Calculated properties

InN (P63mc) with S on 6.25% of the N sites (2.0×10²¹ cm⁻³), periodic array of neutral dopants, at the undoped r2SCAN lattice, no spin-orbit coupling; LAK on r²SCAN geometries (remark: the same calculation in HSE06 missed its lab check); rise of the absorption edge (undoped host with as many electrons in rigid bands): 2.276 eV; optical effective mass (undoped host with as many electrons in rigid bands): 0.556 m_e; unscreened plasma energy (undoped host with as many electrons in rigid bands): 2.23 eV
third transition state for Si–N bond cleavage by aqueous HF₂⁻ in the silicon nitride cluster model SiF₃-NHSiH₃, 6 further explicit waters, etchant at 1 mol/L, associative path; at this point: 2 H transfers; B3LYP-D4/C-PCM; Si-N distance (bond to the leaving group): 1.793 Å; magnitude of the imaginary frequency: 980 cm-1
4H-SiC, Cl_C–Ti_Si pair, 4H polytype, charge -1, spin 1, on the quasi-cubic site of C and the quasi-cubic site of Si, about Cs symmetry, nucleus: Ti with 4 C at 2.05 to 2.47 Å and 1 Cl at 2.37 Å, part of the defect and with the most spin; DD-PBE0 on HSE06 geometries; net spin on the atom (in its Voronoi cell): 1.216 electrons
WSe2, recoiling W atom, 2H polytype, bonded to 6 Se, 150-atom cell at 0 K, at r2SCAN+rVV10's lattice, kicked along [-1 0.52 0.48 0.11], 36° from pointing at a bonded neighbour, on a line that passes 0.9 Å from the W atom 3.2 Å ahead, one trajectory after a recoil of 51.4 eV; r²SCAN molecular dynamics; potential energy over the perfect crystal's (at 9.07 fs): 4.73 eV; potential energy over the perfect crystal's (at 12.32 fs): 8.14 eV; potential energy over the perfect crystal's (at 19.32 fs): 13.38 eV; potential energy over the perfect crystal's (at 27.46 fs): 18.36 eV; potential energy over the perfect crystal's (at 43.53 fs): 16.27 eV; potential energy over the perfect crystal's (at 62.25 fs): 24.09 eV
HfF4(-111), reaction Hf* + 4 F* + CH4(g) → Hf vacancy + HfF3(CH3)(g) + HF(g) at a top Hf atom (originally bonded to 6 F), 1.78 nm² cell; ωB97M-V//r²SCAN+rVV10 (remark: r2SCAN+rVV10 missed its lab check on which materials etch); overall reaction energy per atom removed: 5.15 eV
In₂S₃ bilayer (α-In₂Se₃ type) with the upper layer fourfold side up on the lower layer fourfold side down, sliding from AbBcA BaCcB to AbBcA CbAaC, at -4% biaxial strain, sites lettered from the bottom, anions in capitals; LDA (remark: not checked against measurements; a layer's own planes slip at some shifts, so it may keep its form only by symmetry; a change to the β form may be easier than sliding); sliding barrier: 16.46 meV per unit cell; sliding barrier per area: 1.410 meV/Å²
ZB GaAs, Te_As–V_As pair, charge +2, atom: Ga with 2 As at 2.51 Å, 1 Ga at 2.83 Å and 1 Te at 2.94 Å, 1.9 Å from the defect; HSE06 ΔSCF on r²SCAN geometries (remark: such values missed their lab check, which had only other elements; one k-point can split like atoms by about 0.3 eV); core-level Ga 2p binding-energy shift (relative to the perfect crystal): 0.50 eV
(101) face of α-cristobalite (SiO₂) bearing 4.9 single silanols (≡Si–OH) per square nanometre, reaction O-Hf(OiPr)3* → O-HfH(OiPr)2* + Me2C=O (β-hydride elimination; following O-H* + Hf(OiPr)4 → O-Hf(OiPr)3* + iPrOH; the grafted Hf is bonded to one O and one OH of the surface), 1.63 nm² cell; rev-vdW-DF2//r²SCAN+rVV10 (remark: not checked against measurements); reaction energy (to the separated products): 2.59 eV; reaction energy (to the adsorbed products, before desorption): 1.62 eV; desorption energy of the gaseous product: 0.97 eV